ClF·HF (space group P21/m, monoclinic); rev-vdW-DF2; formation enthalpy -0.99 eV/atom
Ga5BiP4 (space group I-4, tetragonal); r2SCAN+rVV10; formation enthalpy -0.36 eV/atom